| crystal | case | method | remark | ground-state partial charge on C from Bader analysis [e] | final-state partial charge on C from Bader analysis, including the charge of the core hole [e] | change in adsorbate Bader electron population from the ground state to the core-hole state (overestimates electron transfer) | peak-to-peak variation of the initial-state carbon 1s shift among like atoms [eV] |
|---|---|---|---|---|---|---|---|
| α-cristobalite SiO2(101) with 4.9 single silanols per nm² | C atom (in C9H21HfO3; bonded to 3 H and C; one of 6 alike) of the adsorbed product of the step O-H* + Hf(OiPr)4 → O-Hf(OiPr)3* + iPrOH, coverage 0.61 per nm² | r2SCAN on r2SCAN+rVV10 geometries | the product may have lower forms | 0.05 | -1.06 | 0.07 | 0.34 |